* cyclo-CH₂CH₂CH₂CH₂CH₂CH₂CHCH_ads at the Cu(111) surface: rev-vdW-DF2 shortest bond from adsorbate C to surface Cu 2.38 Å, longest C-C bond length within the adsorbate 1.54 Å